Relaxed structures from a DFT study of interstitial Ti in GeSi3 (P-4m2)

They can include metastable forms and reference structures, such as a clean host or a free molecule. Learned potentials proposed many of the starting structures, and made any amorphous part.

A periodic cell (Ge12Si36Ti, charge +1, net moment 3 μB), relaxed in HSE06:
49
Lattice="-3.8855 -7.7711 -5.4926 3.8855 -7.7711 5.4926 -7.7711 3.8855 5.4926" pbc="T T T"
Si -1.941 -9.712 -2.739
Si -5.886 -5.832 -2.701
Si -1.937 -5.824 -2.698
Si -1.952 -11.658 -1.419
Si -5.832 -7.787 -1.389
Si -1.941 -7.781 -1.4
Si -5.813 -3.868 -1.409
Si -1.939 -3.868 -1.4
Ge -0.037 -11.611 0.01
Ge -7.773 -7.776 0.015
Ge -3.883 -7.772 0.003
Ge -0.004 -7.764 0.009
Ge -7.734 -3.925 0.004
Ge -3.876 -3.877 0.003
Ge -0.004 -3.887 0.011
Ge -0.04 -0.043 0.018
Si -3.874 -9.715 1.39
Si 0.001 -9.696 1.413
Si -7.785 -5.841 1.407
Si -3.868 -5.825 1.383
Si -0.001 -5.826 1.4
Si 0.003 -1.959 1.42
Si -3.867 -1.94 1.392
Si -0.079 -13.599 1.461
Si -7.699 -1.939 1.454
Si -5.821 -9.728 2.707
Si -1.945 -9.71 2.743
Si 1.939 -9.712 2.75
Si -5.821 -5.777 2.706
Si -1.94 -5.823 2.745
Si 1.941 -5.827 2.746
Si -5.77 -1.944 2.785
Si -1.942 -1.946 2.754
Si -5.828 -11.742 4.033
Si -5.821 -7.694 4.031
Si -1.926 -7.77 4.065
Si 1.936 -7.769 4.072
Si -5.828 -3.891 4.11
Si -1.943 -3.888 4.085
Si -5.831 0 4.11
Ti -5.833 -9.714 5.488
Ge 0.005 -7.775 5.487
Ge -3.84 -7.735 5.49
Ge -3.876 -3.886 5.497
Ge -0.001 -3.881 5.488
Si -3.905 -5.819 6.895
Si -0.004 -5.829 6.867
Si -3.899 -1.949 6.891
Si -1.949 -5.885 8.202

A periodic cell (Ge12Si36Ti, net moment 2 μB), relaxed in HSE06:
49
Lattice="-3.8855 -7.7711 -5.4926 3.8855 -7.7711 5.4926 -7.7711 3.8855 5.4926" pbc="T T T"
Si -1.943 -9.715 -2.731
Si -5.874 -5.821 -2.713
Si -1.928 -5.829 -2.696
Si -1.932 -11.66 -1.414
Si -5.833 -7.776 -1.392
Si -1.949 -7.775 -1.407
Si -5.823 -3.858 -1.41
Si -1.938 -3.879 -1.395
Ge -3.878 -11.644 -0.006
Ge -0.003 -11.625 0.005
Ge -7.775 -7.777 0.018
Ge -3.881 -7.772 0.003
Ge -0.013 -7.771 0.009
Ge -7.743 -3.921 0.008
Ge -3.881 -3.875 0.004
Ge 0.001 -3.89 0.016
Ge -0.048 -0.08 0.039
Si -3.871 -9.703 1.392
Si 0.008 -9.714 1.405
Si -7.794 -5.839 1.408
Si -3.879 -5.823 1.391
Si 0.002 -5.833 1.398
Si -0.003 -1.973 1.44
Si -3.872 -1.935 1.391
Si -0.061 -13.645 1.459
Si -7.724 -1.928 1.453
Si -5.795 -9.71 2.708
Si -1.937 -9.706 2.734
Si 1.938 -9.725 2.75
Si -5.835 -5.772 2.717
Si -1.937 -5.813 2.742
Si -5.784 -1.923 2.779
Si -1.951 -1.946 2.762
Si -5.85 -11.723 4.047
Si -1.926 -7.761 4.046
Si -5.788 -7.701 4.009
Si 1.945 -7.783 4.075
Si -5.841 -3.874 4.103
Si -1.951 -3.887 4.095
Si -5.831 0.025 4.104
Ti -5.842 -9.718 5.485
Ge -3.831 -7.751 5.47
Ge 0.002 -7.767 5.482
Ge -3.892 -3.895 5.503
Si -3.909 -5.838 6.887
Si -0.008 -5.818 6.868
Si -3.885 -1.956 6.895
Si -1.955 -5.855 8.205
Si -5.824 -1.948 8.243

A periodic cell (Ge12Si36Ti, charge -1, net moment 1 μB), relaxed in HSE06:
49
Lattice="-3.8855 -7.7711 -5.4926 3.8855 -7.7711 5.4926 -7.7711 3.8855 5.4926" pbc="T T T"
Si -1.937 -9.718 -2.721
Si -5.878 -5.817 -2.722
Si -1.94 -5.831 -2.691
Si -1.921 -11.665 -1.404
Si -5.827 -7.773 -1.4
Si -1.954 -7.773 -1.409
Si -5.825 -3.863 -1.405
Si -1.934 -3.885 -1.397
Ge -3.877 -11.63 0
Ge -3.882 -7.786 0.005
Ge -0.019 -7.774 0.01
Ge -7.751 -3.935 0.008
Ge -3.875 -3.875 0.007
Ge 0.006 -3.882 0.016
Ge -0.031 -0.071 0.031
Si -3.894 -9.7 1.42
Si 0.009 -9.712 1.405
Si -7.801 -5.842 1.397
Si -3.889 -5.834 1.385
Si 0.007 -5.83 1.391
Si 0.008 -1.963 1.435
Si -7.738 -1.909 1.438
Si -3.878 -1.931 1.391
Si -0.057 -13.651 1.454
Si -1.938 -9.705 2.744
Si -5.844 -5.785 2.713
Si -1.939 -5.816 2.73
Si -5.822 -9.719 2.751
Si 1.94 -9.729 2.753
Si -1.947 -1.95 2.76
Si -5.8 -1.927 2.777
Si -5.838 -11.741 4.044
Si -1.925 -7.754 4.047
Si -5.772 -7.689 4.017
Si 1.955 -7.782 4.071
Si -5.852 -3.884 4.095
Si -1.951 -3.893 4.095
Si -5.83 0.02 4.097
Ti -5.821 -9.718 5.492
Ge 0.008 -7.768 5.478
Ge -7.752 -7.745 5.504
Ge -3.826 -7.723 5.475
Ge -3.9 -3.881 5.499
Ge -3.886 -0.01 5.507
Si -3.912 -5.826 6.879
Si -0.015 -5.815 6.857
Si -3.884 -1.953 6.894
Si -1.959 -5.857 8.201
Si -5.822 -1.946 8.244

A periodic cell (Ge12Si36Ti, charge +4), relaxed in HSE06:
49
Lattice="-3.8855 -7.7711 -5.4926 3.8855 -7.7711 5.4926 -7.7711 3.8855 5.4926" pbc="T T T"
Si -1.943 -9.73 -2.726
Si -5.905 -5.857 -2.679
Si -1.933 -5.851 -2.669
Si -1.965 -11.687 -1.418
Si -5.815 -7.819 -1.379
Si -1.945 -7.817 -1.376
Si -5.793 -3.876 -1.403
Si -1.947 -3.885 -1.379
Ge -0.042 -11.623 0.005
Ge -3.891 -7.782 0.012
Ge -0.011 -7.776 0.015
Ge -7.726 -3.953 0.005
Ge -3.886 -3.917 0.027
Ge -0.016 -3.916 0.02
Ge -0.06 -0.063 0.029
Si -3.856 -9.736 1.394
Si 0.012 -9.706 1.428
Si -7.793 -5.879 1.426
Si -3.847 -5.86 1.403
Si -0.013 -5.85 1.417
Si -3.857 -1.968 1.399
Si 0.001 -1.989 1.442
Si -0.057 -13.603 1.497
Si -7.703 -1.965 1.483
Si -5.817 -9.744 2.679
Si -1.941 -9.732 2.745
Si -5.813 -5.753 2.688
Si 1.926 -5.843 2.744
Si 1.942 -9.734 2.772
Si -1.938 -5.839 2.765
Si -5.736 -1.972 2.805
Si -1.942 -1.968 2.767
Si -5.836 -11.762 4.042
Si -5.808 -7.711 4.037
Si -1.908 -7.799 4.071
Si 1.914 -7.769 4.079
Si -1.932 -3.903 4.093
Si -5.831 -3.909 4.155
Si -5.839 -0.028 4.15
Ti -5.849 -9.737 5.45
Ge -3.822 -7.757 5.505
Ge -0.002 -7.801 5.511
Ge -3.852 -3.905 5.501
Ge -0.005 -3.899 5.492
Ge -3.864 -0.026 5.5
Si -3.911 -5.827 6.92
Si 0.014 -5.838 6.865
Si -3.915 -1.966 6.907
Si -1.934 -5.948 8.188

A periodic cell (Ge12Si36Ti, charge -2), relaxed in HSE06:
49
Lattice="-3.8855 -7.7711 -5.4926 3.8855 -7.7711 5.4926 -7.7711 3.8855 5.4926" pbc="T T T"
Si -1.935 -9.722 -2.714
Si -5.871 -5.856 -2.732
Si -1.946 -5.825 -2.677
Si -1.9 -11.674 -1.401
Si -5.833 -7.802 -1.387
Si -1.951 -7.776 -1.404
Si -5.818 -3.904 -1.42
Si -1.952 -3.899 -1.376
Ge -3.86 -11.656 0.001
Ge -3.875 -7.819 0.019
Ge -0.011 -7.786 0.025
Ge -7.732 -3.948 0.002
Ge -3.887 -3.895 0.026
Ge -0.003 -3.894 0.031
Ge 0.017 -0.08 0.043
Ge 0.014 -11.626 0.053
Si -3.878 -9.737 1.428
Si 0.017 -9.721 1.431
Si -7.808 -5.857 1.394
Si -3.902 -5.864 1.403
Si 0.012 -5.839 1.408
Si -3.881 -1.956 1.408
Si 0.014 -1.97 1.44
Si -7.771 -1.93 1.446
Si -0.049 -13.63 1.46
Si -5.862 -5.83 2.733
Si -1.941 -5.841 2.741
Si -5.785 -9.765 2.759
Si -1.926 -9.727 2.755
Si 1.937 -9.736 2.785
Si -5.814 -1.96 2.774
Si -1.942 -1.977 2.769
Si -5.79 -11.773 4.035
Si -5.781 -7.734 4.038
Si -1.932 -7.78 4.058
Si 1.98 -7.796 4.099
Si -5.847 -3.92 4.1
Si -1.947 -3.921 4.105
Si -5.851 -0.011 4.095
Ti -5.829 -9.741 5.492
Ge 0.014 -7.792 5.49
Ge -3.827 -7.748 5.493
Ge -3.895 -3.905 5.515
Ge -3.904 -0.035 5.516
Si -3.93 -5.853 6.893
Si -0.033 -5.838 6.872
Si -3.866 -1.973 6.908
Si -1.982 -5.878 8.215
Si -5.807 -1.965 8.258

A periodic cell (Ge12Si36Ti, charge -4), relaxed in HSE06 with forces of up to 0.11 eV/Å left:
49
Lattice="-3.8855 -7.7711 -5.4926 3.8855 -7.7711 5.4926 -7.7711 3.8855 5.4926" pbc="T T T"
Si -1.931 -9.713 -2.721
Si -5.854 -5.824 -2.731
Si -1.936 -5.83 -2.671
Si -1.912 -11.659 -1.427
Si -5.835 -7.765 -1.424
Si -1.934 -7.774 -1.405
Si -5.836 -3.877 -1.424
Si -1.932 -3.868 -1.42
Ge -3.864 -11.644 -0.001
Ge -7.762 -7.777 0.031
Ge -3.876 -7.778 0.007
Ge 0.005 -7.793 0.036
Ge -7.747 -3.928 0.021
Ge -3.867 -3.86 -0.019
Ge 0.007 -3.867 0.02
Ge -0.01 -0.027 0.039
Si -3.907 -9.71 1.42
Si -0.003 -9.74 1.415
Si -7.789 -5.837 1.417
Si -3.89 -5.807 1.384
Si 0.002 -5.826 1.396
Si -3.896 -1.937 1.402
Si 0.012 -1.937 1.423
Si -0.036 -13.585 1.505
Si -7.753 -1.944 1.451
Si -5.843 -9.744 2.735
Si -1.943 -9.717 2.749
Si 1.943 -9.716 2.749
Si -5.817 -5.791 2.72
Si -1.943 -5.822 2.742
Si -1.943 -1.94 2.747
Si -5.811 -1.944 2.779
Si -5.826 -7.716 3.931
Si -5.827 -11.723 4.012
Si -1.946 -7.768 4.059
Si 1.965 -7.781 4.064
Si -5.841 -3.898 4.096
Si -1.947 -3.882 4.082
Si -5.824 0.011 4.097
Ti -5.842 -9.706 5.501
Ge 0.017 -7.774 5.501
Ge -7.732 -7.733 5.465
Ge -3.87 -7.745 5.475
Ge -3.89 -3.891 5.511
Si -3.911 -5.846 6.881
Si -0.027 -5.823 6.881
Si -3.901 -1.947 6.905
Si -1.967 -5.857 8.228
Si -5.822 -1.952 8.244

A periodic cell (Ge12Si36Ti, charge -3, net moment 1 μB), relaxed in HSE06:
49
Lattice="-3.8855 -7.7711 -5.4926 3.8855 -7.7711 5.4926 -7.7711 3.8855 5.4926" pbc="T T T"
Si -1.935 -9.729 -2.71
Si -5.87 -5.853 -2.725
Si -1.936 -5.84 -2.671
Si -1.906 -11.682 -1.4
Si -5.836 -7.795 -1.397
Si -1.944 -7.786 -1.397
Si -5.828 -3.901 -1.417
Si -1.941 -3.896 -1.4
Ge -3.863 -11.656 0.012
Ge -7.77 -7.802 0.045
Ge -3.877 -7.811 0.019
Ge -0.002 -7.801 0.038
Ge -7.746 -3.936 0.014
Ge -3.876 -3.89 0.012
Ge 0.001 -3.886 0.03
Ge -0.001 -0.063 0.035
Si -3.892 -9.73 1.438
Si 0.009 -9.742 1.43
Si -7.806 -5.849 1.408
Si -3.898 -5.849 1.399
Si 0.005 -5.84 1.402
Si -3.885 -1.956 1.413
Si 0.013 -1.958 1.439
Si -0.051 -13.63 1.496
Si -7.75 -1.937 1.456
Si -5.844 -5.818 2.723
Si -1.942 -5.84 2.743
Si -5.818 -9.766 2.756
Si -1.931 -9.732 2.757
Si 1.947 -9.738 2.765
Si 1.953 -5.853 2.761
Si -5.804 -1.957 2.786
Si -1.94 -1.968 2.766
Si -5.826 -11.763 4.022
Si -5.789 -7.732 3.988
Si -1.927 -7.783 4.061
Si 1.972 -7.802 4.076
Si -5.848 -3.918 4.1
Si -1.946 -3.914 4.096
Si -5.831 -0.012 4.112
Ti -5.834 -9.733 5.506
Ge -7.741 -7.757 5.523
Ge -3.838 -7.754 5.48
Ge 0.024 -7.798 5.499
Ge -3.892 -3.91 5.514
Si -3.913 -5.86 6.894
Si -0.027 -5.845 6.874
Si -3.887 -1.979 6.916
Si -1.963 -5.887 8.223

A periodic cell (Ge12Si36Ti, net moment 4 μB), relaxed in HSE06:
49
Lattice="-3.8855 -7.7711 -5.4926 3.8855 -7.7711 5.4926 -7.7711 3.8855 5.4926" pbc="T T T"
Si -1.939 -9.717 -2.735
Si -5.886 -5.832 -2.7
Si -1.935 -5.829 -2.698
Si -1.943 -11.663 -1.407
Si -5.836 -7.78 -1.394
Si -1.943 -7.784 -1.398
Si -5.825 -3.869 -1.405
Si -1.934 -3.867 -1.413
Ge -3.884 -11.651 0.002
Ge -0.009 -11.626 0.003
Ge -7.761 -7.775 0.031
Ge -3.887 -7.767 0.006
Ge -0.001 -7.773 0.014
Ge -7.755 -3.91 0.007
Ge -3.872 -3.876 -0.006
Ge 0.002 -3.881 0.009
Ge -0.038 -0.027 0.016
Si -3.881 -9.71 1.4
Si 0.004 -9.71 1.408
Si -7.789 -5.833 1.406
Si -3.872 -5.816 1.386
Si 0 -5.827 1.398
Si -3.871 -1.941 1.395
Si 0.008 -1.949 1.416
Si -0.081 -13.598 1.491
Si -7.694 -1.94 1.461
Si -5.837 -9.729 2.706
Si -1.941 -9.716 2.742
Si -5.819 -5.775 2.696
Si -1.94 -5.823 2.745
Si 1.939 -5.831 2.749
Si -1.938 -1.94 2.749
Si -5.77 -1.942 2.792
Si -5.857 -11.733 4.012
Si -5.822 -7.696 3.989
Si -1.926 -7.774 4.067
Si 1.935 -7.773 4.072
Si -5.831 -3.894 4.11
Si -1.941 -3.883 4.083
Si -5.816 0.001 4.119
Ti -5.838 -9.706 5.496
Ge 0.007 -7.779 5.494
Ge -3.851 -7.742 5.48
Ge -3.876 -3.888 5.497
Si -3.899 -5.826 6.889
Si -0.004 -5.835 6.869
Si -3.908 -1.953 6.897
Si -1.944 -5.888 8.204
Si -5.824 -5.827 8.234

A periodic cell (Ge12Si36Ti, charge -1, net moment 3 μB), relaxed in HSE06:
49
Lattice="-3.8855 -7.7711 -5.4926 3.8855 -7.7711 5.4926 -7.7711 3.8855 5.4926" pbc="T T T"
Si -1.941 -9.721 -2.728
Si -5.873 -5.82 -2.711
Si -1.929 -5.835 -2.693
Si -1.924 -11.666 -1.409
Si -5.833 -7.769 -1.398
Si -1.95 -7.778 -1.407
Si -5.836 -3.86 -1.403
Si -1.929 -3.879 -1.408
Ge -3.874 -11.643 -0.003
Ge -7.76 -7.773 0.033
Ge -3.882 -7.769 0.005
Ge -0.014 -7.782 0.017
Ge -7.765 -3.903 0.013
Ge -3.873 -3.869 -0.003
Ge 0.008 -3.884 0.015
Ge -0.052 -0.065 0.033
Si -3.88 -9.701 1.402
Si 0.008 -9.729 1.403
Si -7.798 -5.826 1.406
Si -3.886 -5.816 1.392
Si 0 -5.834 1.397
Si 0 -1.963 1.437
Si -3.877 -1.932 1.396
Si -0.062 -13.651 1.491
Si -7.72 -1.922 1.461
Si -5.815 -9.721 2.708
Si -1.936 -9.713 2.738
Si -5.835 -5.773 2.709
Si -1.94 -5.814 2.741
Si 1.945 -5.837 2.748
Si -5.787 -1.923 2.786
Si -1.947 -1.94 2.758
Si -5.886 -11.713 4.019
Si -1.924 -7.763 4.047
Si -5.776 -7.702 3.971
Si 1.944 -7.786 4.067
Si -5.847 -3.88 4.104
Si -1.949 -3.882 4.088
Si -5.814 0.02 4.114
Ti -5.845 -9.709 5.492
Ge -7.751 -7.757 5.493
Ge 0.008 -7.771 5.487
Ge -3.836 -7.745 5.463
Ge -3.891 -3.895 5.501
Si -3.897 -5.838 6.889
Si -0.006 -5.824 6.868
Si -3.893 -1.958 6.901
Si -1.944 -5.862 8.214
Si -5.826 -5.842 8.234

A periodic cell (Ge12Si36Ti, charge +3, net moment 1 μB), relaxed in DD-RSH-CAM:
49
Lattice="-3.8855 -7.7711 -5.4926 3.8855 -7.7711 5.4926 -7.7711 3.8855 5.4926" pbc="T T T"
Si -1.942 -9.73 -2.721
Si -1.939 -5.853 -2.658
Si -5.907 -5.849 -2.687
Si -1.958 -11.686 -1.416
Si -5.82 -7.81 -1.387
Si -1.941 -7.819 -1.372
Si -5.805 -3.878 -1.403
Si -1.947 -3.886 -1.378
Ge -0.03 -11.628 0.008
Ge -7.753 -7.794 0.014
Ge -3.892 -7.786 0.017
Ge -0.002 -7.783 0.021
Ge -7.74 -3.949 0.001
Ge -3.887 -3.907 0.026
Ge -0.01 -3.911 0.023
Ge -0.047 -0.063 0.021
Si -3.868 -9.734 1.408
Si 0.011 -9.715 1.435
Si -7.795 -5.869 1.426
Si -3.853 -5.854 1.403
Si -0.007 -5.849 1.42
Si -3.857 -1.966 1.407
Si 0.004 -1.985 1.444
Si -0.06 -13.613 1.51
Si -7.712 -1.956 1.498
Si -5.826 -9.743 2.71
Si -1.943 -9.731 2.749
Si 1.932 -5.845 2.747
Si -5.818 -5.749 2.685
Si 1.945 -9.74 2.77
Si -1.937 -5.839 2.762
Si -5.749 -1.973 2.795
Si -1.941 -1.964 2.767
Si -5.838 -11.792 4.027
Si -5.809 -7.683 4.027
Si -1.909 -7.796 4.065
Si 1.927 -7.78 4.069
Si -5.824 -3.906 4.139
Si -1.932 -3.903 4.087
Si -5.834 -0.036 4.136
Ti -5.838 -9.738 5.453
Ge -3.831 -7.755 5.491
Ge 0.006 -7.804 5.504
Ge -3.856 -3.903 5.503
Ge -0.004 -3.897 5.498
Si -3.91 -5.832 6.912
Si 0.009 -5.845 6.864
Si -3.905 -1.968 6.911
Si -1.935 -5.957 8.181

A periodic cell (Ge12Si36Ti, charge +2, net moment 2 μB), relaxed in DD-RSH-CAM:
49
Lattice="-3.8855 -7.7711 -5.4926 3.8855 -7.7711 5.4926 -7.7711 3.8855 5.4926" pbc="T T T"
Si -1.945 -9.713 -2.735
Si -5.89 -5.826 -2.698
Si -1.938 -5.832 -2.679
Si -1.965 -11.659 -1.417
Si -5.827 -7.787 -1.397
Si -1.943 -7.795 -1.388
Si -5.809 -3.86 -1.407
Si -1.938 -3.864 -1.399
Ge -3.898 -11.646 0.004
Ge -0.034 -11.602 -0.002
Ge -7.761 -7.779 0.009
Ge -3.894 -7.768 0.008
Ge -0.001 -7.766 0.01
Ge -7.749 -3.928 -0.008
Ge -3.877 -3.879 0.006
Ge -0.001 -3.89 0.009
Ge -0.043 -0.056 0.005
Si -3.881 -9.71 1.409
Si 0.002 -9.695 1.424
Si -7.797 -5.845 1.406
Si -3.854 -5.824 1.384
Si -0.002 -5.828 1.404
Si 0 -1.967 1.428
Si -3.862 -1.942 1.394
Si -0.065 -13.601 1.47
Si -7.706 -1.931 1.471
Si -5.831 -9.721 2.74
Si -1.947 -9.708 2.747
Si -1.937 -5.818 2.748
Si 1.933 -5.824 2.746
Si -5.819 -5.747 2.668
Si 1.942 -9.714 2.752
Si -5.762 -1.951 2.784
Si -1.944 -1.943 2.756
Si -5.845 -11.794 4.034
Si -5.821 -7.64 4.037
Si -1.916 -7.768 4.06
Si 1.928 -7.766 4.064
Si -5.826 -3.891 4.113
Si -1.94 -3.882 4.081
Si -5.829 -0.009 4.108
Ti -5.832 -9.716 5.453
Ge 0.006 -7.78 5.488
Ge -3.838 -7.73 5.479
Ge -3.868 -3.883 5.497
Si -3.909 -5.817 6.894
Si 0.014 -5.829 6.857
Si -3.9 -1.949 6.908
Si -1.934 -5.917 8.165

A periodic cell (Ge12Si36Ti, charge +1, net moment 3 μB), relaxed in DD-RSH-CAM:
49
Lattice="-3.8855 -7.7711 -5.4926 3.8855 -7.7711 5.4926 -7.7711 3.8855 5.4926" pbc="T T T"
Si -1.944 -9.711 -2.734
Si -5.891 -5.832 -2.703
Si -1.939 -5.825 -2.706
Si -1.949 -11.662 -1.423
Si -5.826 -7.789 -1.398
Si -1.944 -7.777 -1.406
Si -5.815 -3.868 -1.415
Si -1.943 -3.874 -1.403
Ge -3.886 -11.641 -0.007
Ge -0.034 -11.613 0.008
Ge -7.767 -7.778 0.011
Ge -3.882 -7.775 0.003
Ge -0.008 -7.766 0.009
Ge -7.735 -3.922 0.006
Ge -3.881 -3.885 0.004
Ge -0.006 -3.883 0.01
Ge -0.037 -0.043 0.014
Si -3.872 -9.712 1.402
Si 0.006 -9.698 1.417
Si -7.793 -5.844 1.409
Si -3.868 -5.833 1.391
Si -0.002 -5.825 1.4
Si 0.007 -1.957 1.423
Si -3.864 -1.945 1.395
Si -0.085 -13.601 1.46
Si -7.69 -1.939 1.462
Si -5.819 -9.725 2.712
Si -1.939 -9.708 2.744
Si -5.826 -5.773 2.7
Si -1.938 -5.822 2.744
Si 1.938 -5.829 2.743
Si 1.937 -9.714 2.758
Si -5.762 -1.943 2.792
Si -1.939 -1.95 2.754
Si -5.827 -11.743 4.028
Si -5.82 -7.69 4.027
Si -1.925 -7.768 4.061
Si 1.935 -7.766 4.071
Si -5.831 -3.894 4.108
Si -1.945 -3.889 4.084
Si -5.83 0.005 4.108
Ti -5.829 -9.714 5.491
Ge 0.002 -7.774 5.491
Ge -3.838 -7.74 5.491
Ge -3.878 -3.883 5.5
Si -3.913 -5.82 6.896
Si -0.007 -5.82 6.866
Si -3.896 -1.946 6.9
Si -1.953 -5.886 8.195

A periodic cell (Ge12Si36Ti, net moment 2 μB), relaxed in DD-RSH-CAM:
49
Lattice="-3.8855 -7.7711 -5.4926 3.8855 -7.7711 5.4926 -7.7711 3.8855 5.4926" pbc="T T T"
Si -1.944 -9.719 -2.724
Si -5.888 -5.819 -2.713
Si -1.929 -5.825 -2.71
Si -1.927 -11.666 -1.416
Si -5.824 -7.777 -1.404
Si -1.956 -7.769 -1.421
Si -5.82 -3.856 -1.412
Si -1.938 -3.882 -1.399
Ge -3.876 -11.632 -0.008
Ge -0.002 -11.627 0.012
Ge -7.763 -7.777 0.015
Ge -3.88 -7.776 0.001
Ge -0.023 -7.771 0.005
Ge -7.743 -3.918 0.007
Ge -3.878 -3.882 0.008
Ge 0.002 -3.889 0.016
Ge -0.05 -0.08 0.04
Si -3.863 -9.698 1.403
Si 0.01 -9.709 1.409
Si -7.803 -5.84 1.408
Si -3.885 -5.833 1.397
Si 0.001 -5.835 1.401
Si 0.003 -1.972 1.444
Si -3.867 -1.94 1.398
Si -0.074 -13.644 1.464
Si -7.71 -1.934 1.458
Si -5.788 -9.707 2.711
Si -1.932 -9.701 2.742
Si -5.844 -5.767 2.713
Si -1.94 -5.813 2.736
Si 1.936 -9.726 2.753
Si -1.944 -1.952 2.763
Si -5.776 -1.921 2.789
Si -5.851 -11.729 4.04
Si -1.928 -7.754 4.046
Si -5.795 -7.697 4.005
Si 1.943 -7.778 4.071
Si -5.844 -3.874 4.105
Si -1.951 -3.892 4.093
Si -5.826 0.031 4.106
Ti -5.844 -9.722 5.487
Ge -3.836 -7.759 5.473
Ge 0.001 -7.773 5.484
Ge -3.891 -3.889 5.505
Si -3.916 -5.838 6.887
Si -0.013 -5.814 6.861
Si -3.876 -1.951 6.905
Si -1.959 -5.86 8.196
Si -5.823 -1.948 8.237

A periodic cell (Ge12Si36Ti, charge -1, net moment 1 μB), relaxed in DD-RSH-CAM with forces of up to 0.10 eV/Å left:
49
Lattice="-3.8855 -7.7711 -5.4926 3.8855 -7.7711 5.4926 -7.7711 3.8855 5.4926" pbc="T T T"
Si -1.938 -9.719 -2.72
Si -5.884 -5.817 -2.717
Si -1.939 -5.836 -2.696
Si -1.926 -11.665 -1.411
Si -5.826 -7.775 -1.405
Si -1.953 -7.774 -1.415
Si -5.825 -3.86 -1.41
Si -1.935 -3.887 -1.406
Ge -3.879 -11.628 -0.001
Ge -3.88 -7.784 0.005
Ge -0.019 -7.772 0.01
Ge -7.751 -3.931 0.01
Ge -3.875 -3.877 0.006
Ge 0.004 -3.883 0.015
Ge -0.029 -0.071 0.035
Si -3.891 -9.7 1.422
Si 0.01 -9.709 1.41
Si -7.802 -5.841 1.403
Si -3.888 -5.835 1.39
Si 0.004 -5.827 1.396
Si 0.006 -1.966 1.442
Si -7.728 -1.911 1.446
Si -3.875 -1.934 1.393
Si -0.063 -13.645 1.46
Si -5.818 -9.723 2.746
Si -1.937 -9.704 2.744
Si -5.844 -5.783 2.713
Si -1.94 -5.816 2.732
Si 1.939 -9.728 2.756
Si 1.946 -5.831 2.75
Si -1.948 -1.952 2.762
Si -5.791 -1.928 2.783
Si -5.838 -11.741 4.035
Si -1.922 -7.753 4.041
Si -5.778 -7.69 4.012
Si 1.957 -7.779 4.067
Si -5.849 -3.886 4.093
Si -1.952 -3.893 4.089
Si -5.831 0.021 4.093
Ti -5.824 -9.717 5.493
Ge 0.009 -7.768 5.479
Ge -7.76 -7.74 5.505
Ge -3.824 -7.728 5.474
Ge -3.896 -3.882 5.502
Ge -3.886 -0.009 5.507
Si -3.914 -5.829 6.885
Si -0.015 -5.812 6.859
Si -3.885 -1.953 6.9
Si -1.958 -5.86 8.199

A periodic cell (Ge12Si36Ti, charge +4), relaxed in DD-RSH-CAM:
49
Lattice="-3.8855 -7.7711 -5.4926 3.8855 -7.7711 5.4926 -7.7711 3.8855 5.4926" pbc="T T T"
Si -1.943 -9.73 -2.726
Si -5.904 -5.856 -2.679
Si -1.933 -5.851 -2.674
Si -1.961 -11.688 -1.424
Si -5.814 -7.819 -1.386
Si -1.947 -7.815 -1.385
Si -5.794 -3.875 -1.408
Si -1.947 -3.887 -1.386
Ge -0.039 -11.624 0.004
Ge -3.891 -7.782 0.012
Ge -0.014 -7.777 0.014
Ge -7.727 -3.952 0.005
Ge -3.886 -3.919 0.026
Ge -0.017 -3.914 0.021
Ge -0.059 -0.063 0.03
Si -3.859 -9.735 1.401
Si 0.011 -9.708 1.433
Si -7.793 -5.878 1.431
Si -3.846 -5.861 1.411
Si -0.014 -5.85 1.421
Si -3.858 -1.969 1.403
Si 0 -1.986 1.449
Si -0.057 -13.604 1.501
Si -7.702 -1.964 1.487
Si -5.818 -9.744 2.679
Si -1.942 -9.731 2.743
Si -5.813 -5.753 2.688
Si 1.924 -5.844 2.743
Si 1.94 -9.735 2.772
Si -1.936 -5.839 2.767
Si -5.736 -1.972 2.806
Si -1.944 -1.969 2.767
Si -5.837 -11.761 4.037
Si -5.804 -7.712 4.032
Si -1.911 -7.8 4.067
Si 1.916 -7.769 4.074
Si -1.933 -3.903 4.09
Si -5.84 -0.027 4.146
Si -5.832 -3.91 4.152
Ti -5.848 -9.737 5.449
Ge -3.822 -7.756 5.507
Ge -0.002 -7.801 5.509
Ge -3.852 -3.906 5.502
Ge -0.002 -3.898 5.489
Ge -3.864 -0.027 5.5
Si -3.91 -5.828 6.93
Si 0.015 -5.837 6.869
Si -3.914 -1.966 6.914
Si -1.931 -5.947 8.189

A periodic cell (Ge12Si36Ti, charge -2), relaxed in DD-RSH-CAM:
49
Lattice="-3.8855 -7.7711 -5.4926 3.8855 -7.7711 5.4926 -7.7711 3.8855 5.4926" pbc="T T T"
Si -1.936 -9.723 -2.712
Si -5.875 -5.856 -2.73
Si -1.945 -5.826 -2.677
Si -1.9 -11.675 -1.408
Si -5.833 -7.803 -1.393
Si -1.952 -7.777 -1.409
Si -5.816 -3.903 -1.427
Si -1.954 -3.899 -1.381
Ge -3.859 -11.654 0.001
Ge -3.876 -7.819 0.02
Ge -0.012 -7.785 0.025
Ge -7.731 -3.946 0.002
Ge -3.888 -3.897 0.028
Ge -0.004 -3.893 0.031
Ge 0.018 -0.079 0.044
Ge 0.016 -11.628 0.052
Si -3.876 -9.737 1.432
Si 0.019 -9.72 1.434
Si -7.81 -5.856 1.4
Si -3.902 -5.867 1.408
Si 0.009 -5.838 1.413
Si -3.879 -1.956 1.411
Si 0.013 -1.97 1.446
Si -0.051 -13.63 1.466
Si -7.769 -1.931 1.453
Si -5.863 -5.826 2.732
Si -1.941 -5.841 2.742
Si -5.785 -9.765 2.758
Si -1.924 -9.727 2.753
Si 1.937 -9.735 2.789
Si -5.809 -1.961 2.776
Si -1.942 -1.978 2.77
Si -5.791 -11.772 4.028
Si -1.93 -7.781 4.05
Si -5.781 -7.734 4.029
Si 1.979 -7.794 4.093
Si -5.847 -3.92 4.096
Si -1.946 -3.921 4.099
Si -5.852 -0.011 4.09
Ti -5.828 -9.741 5.491
Ge -3.825 -7.751 5.493
Ge 0.014 -7.791 5.491
Ge -3.893 -3.906 5.516
Ge -3.904 -0.034 5.516
Si -3.933 -5.855 6.899
Si -0.035 -5.835 6.875
Si -3.867 -1.973 6.913
Si -1.983 -5.88 8.214
Si -5.808 -1.964 8.257
